Simulation summary

Calculations on a P vacancy complexed with N at the P position (V_P–N_P) in gallium phosphide (charge -1, atom: N with 4 Ga at 2.02 to 2.08 Å, part of the defect) with r²SCAN yield a N Bader charge q (ground state) of -1.36 e.

With r²SCAN, we obtain for N trapped at a vacancy of Ni in NiSi2 (space group Fm-3m) (N next to 3 Si) a QTAIM atomic charge q(N) of -2.28 e and a V_Bader(N) of 13.3 Å^3.

Calculations on brittle cleavage along a (001) sheet of N solutes occupying Si lattice sites in molybdenum disilicide (space group I4/mmm) (C11b structure, 2.44 N per nm² or 1 per 4 primitive cells of the plane, neutral cell, cut between atomic planes 1.33 Å apart, with Si outermost on both sides, with N in the crystal before cleaving) with r²SCAN yield a QTAIM atomic charge q(N) of -1.67 e, a minimum N-Si distance of 1.8 angstrom and a length increase ΔL perpendicular to the sheet of 0.06 angstrom.

Calculations on an N atom (bonded to 3 C, and to Hf of the surface) of intact adsorbed NMe3 on fluorinated monoclinic HfO2(-111), with 18.3 F per nm² (coverage 0.76 per nm²) with r2SCAN on r2SCAN+rVV10 geometries (remark: the surface is metastable, as it has a lower form; a bond of the surface opens) yield a ground-state q_Bader(N) of -1.18 e, a Q_Bader of N (final state, incl. core-hole charge) of -1.15 e and a number of electrons gained by the adsorbate on core-hole formation from Bader analysis, which overestimates the charge transfer of 0.17.

With r2SCAN on r2SCAN+rVV10 geometries, we obtain for an N atom (bonded to 2 C and Hf; one of 3 alike) of intact adsorbed Hf(NEtMe)4 on amorphous Al2O3 with 7.2 OH per nm² (coverage 0.45 per nm²) (remark: one small patch, and a learned potential made the glass; the surface is metastable, as it has a lower form; at best metastable, as a reacted form is lower) a ground-state q_Bader(N) of -1.28 e, a Q_Bader of N (final state, incl. core-hole charge) of -1.20 e, a number of electrons gained by the adsorbate on core-hole formation from Bader analysis, which overestimates the charge transfer of 0.09 and a spread of the N 1s initial-state shifts across like atoms (highest minus lowest) of 0.33 eV.

Calculations on an N atom (in a molecule with no bond to the surface; bonded to 2 C and Zr; accepting an H bond from N; one of 4 alike) of intact adsorbed Zr(NEtMe)4 on β-Si₃N₄(0001) (6.0 NH₂/nm², 6.0 NH/nm²) (θ = 0.67 nm⁻²) with r2SCAN on r2SCAN+rVV10 geometries yield a ground-state q_Bader(N) of -1.30 e, a Q_Bader of N (final state, incl. core-hole charge) of -1.21 e, a number of electrons gained by the adsorbate on core-hole formation from Bader analysis, which overestimates the charge transfer of 0.07 and a spread of the N 1s initial-state shifts across like atoms (highest minus lowest) of 0.24 eV.

With r²SCAN, we obtain for N diffusing interstitially in pentatitanium trisilicide (space group P6₃/mcm) (highest-energy TS for 3D migration, N coordination: 2 Si + 3 Ti) a QTAIM atomic charge q(N) of -1.98 e and a V_Bader(N) of 11.4 Å^3.

With r2SCAN on r2SCAN+rVV10 geometries, we obtain for an N atom (in NH2; bonded to 2 H, and to 2 Cu of the surface; one of 2 alike) of the adsorbed product of the step N2H4 → NH2* + NH2* (N2H4 dissociates at its N-N bond) on bare Cu(100) surface (θ = 0.99 nm⁻²) (remark: the product may have lower forms) a ground-state q_Bader(N) of -1.24 e, a Q_Bader of N (final state, incl. core-hole charge) of -1.22 e and a number of electrons gained by the adsorbate on core-hole formation from Bader analysis, which overestimates the charge transfer of 0.55.